Calculated properties

compound  symmetry  case  theory  remark  result
diamond cubic silicon  No. 227  gallium-indium pair (GaSi–InSi), net spin 1 μB at charge -1 and 0 μB at charge -2  HSE06  the pair isn't bound at some charges; such values missed their lab check  Franck–Condon relaxation energy in charge state -1 after a vertical transition from charge state -2 0.18 eV; Huang–Rhys factor S for relaxation in charge state -1 from the geometry of charge state -2 8.0; ħω_eff, charge state q = -1, along the -1/-2 configuration coordinate 22 meV; Franck–Condon relaxation energy in charge state -2 after a vertical transition from charge state -1 0.19 eV; Huang–Rhys factor S for relaxation in charge state -2 from the geometry of charge state -1 7.4; ħω_eff, charge state q = -2, along the -1/-2 configuration coordinate 25 meV
wurtzite aluminum nitride  -  magnesium-hydrogen pair (Mg_Al–Hᵢ), net spin 0 μB at charge 0 and 1 μB at charge -1, in a metastable form at charge -1  r²SCAN  one charge is never the lowest (negative U); from an extrapolated curve; such values missed their lab check  Franck–Condon relaxation energy in charge state -1 after a vertical transition from charge state 0 2.17 eV
wurtzite gallium nitride  -  lithium-scandium pair (LiGa–ScGa), net spin 3 μB at charge +1 and 2 μB at charge 0  DD-r2SCAN  the same atoms are lower as another defect; the spin is unsure; from an extrapolated curve; such values missed their lab check  Franck–Condon relaxation energy in charge state +1 after a vertical transition from charge state 0 0.63 eV; Huang–Rhys factor S for relaxation in charge state +1 from the geometry of charge state 0 16
cubic carbon (C)  No. 227  hafnium at a substitutional site (HfC), net spin 0 μB at charge 0 and 1 μB at charge -1  r²SCAN  one charge would lose its carrier to a band; from an extrapolated curve; such values missed their lab check  Franck–Condon relaxation energy in charge state -1 after a vertical transition from charge state 0 0.41 eV; Huang–Rhys factor S for relaxation in charge state -1 from the geometry of charge state 0 23
4H-silicon carbide  -  silicon-vacancy pair (SiC–VC), on the hexagonal site of C and the quasi-cubic site of C, net spin 0 μB at charge 0 and 1 μB at charge -1  HSE06  such values missed their lab check  Franck–Condon relaxation energy in charge state 0 after a vertical transition from charge state -1 0.53 eV; Huang–Rhys factor S for relaxation in charge state 0 from the geometry of charge state -1 12; ħω_eff, charge state q = 0, along the 0/-1 configuration coordinate 39 meV; Franck–Condon relaxation energy in charge state -1 after a vertical transition from charge state 0 0.50 eV; Huang–Rhys factor S for relaxation in charge state -1 from the geometry of charge state 0 12; ħω_eff, charge state q = -1, along the 0/-1 configuration coordinate 38 meV
monoclinic hafnium oxide  -  niobium-hydrogen pair (Nb_Hf–Hᵢ), net spin 0 μB at charge 0 and 1 μB at charge -1  HISS  such values missed their lab check  Franck–Condon relaxation energy in charge state 0 after a vertical transition from charge state -1 0.99 eV; Huang–Rhys factor S for relaxation in charge state 0 from the geometry of charge state -1 18; ħω_eff, charge state q = 0, along the 0/-1 configuration coordinate 47 meV; Franck–Condon relaxation energy in charge state -1 after a vertical transition from charge state 0 0.99 eV; Huang–Rhys factor S for relaxation in charge state -1 from the geometry of charge state 0 19; ħω_eff, charge state q = -1, along the 0/-1 configuration coordinate 46 meV
alpha-alumina  No. 167  rhenium incorporated on the aluminum sublattice (ReAl), net spin 1 μB at charge -3 and 0 μB at charge -4  r²SCAN  one charge is never the lowest (negative U); an unsure charge correction; such values missed their lab check  Franck–Condon relaxation energy in charge state -3 after a vertical transition from charge state -4 1.32 eV; Huang–Rhys factor S for relaxation in charge state -3 from the geometry of charge state -4 35; ħω_eff, charge state q = -3, along the -3/-4 configuration coordinate 29 meV; Franck–Condon relaxation energy in charge state -4 after a vertical transition from charge state -3 1.25 eV; Huang–Rhys factor S for relaxation in charge state -4 from the geometry of charge state -3 27; ħω_eff, charge state q = -4, along the -3/-4 configuration coordinate 36 meV
HZO (HfZrO₄)  No. 7  nitrogen interstitial (Nᵢ), net spin 0 μB at charge +3 and 1 μB at charge +2, in a metastable form at charge +2  DD-r2SCAN  such values missed their lab check  Franck–Condon relaxation energy in charge state +3 after a vertical transition from charge state +2 1.97 eV; Franck–Condon relaxation energy in charge state +2 after a vertical transition from charge state +3 4.02 eV
zinc-blende gallium arsenide  No. 216  sulfur-vacancy pair (SAs–VGa), net spin 1 μB at charge -1 and 0 μB at charge -2  DD-r2SCAN  such values missed their lab check  Franck–Condon relaxation energy in charge state -1 after a vertical transition from charge state -2 0.12 eV; Huang–Rhys factor S for relaxation in charge state -1 from the geometry of charge state -2 8.9; ħω_eff, charge state q = -1, along the -1/-2 configuration coordinate 13 meV; Franck–Condon relaxation energy in charge state -2 after a vertical transition from charge state -1 0.15 eV; Huang–Rhys factor S for relaxation in charge state -2 from the geometry of charge state -1 11; ħω_eff, charge state q = -2, along the -1/-2 configuration coordinate 14 meV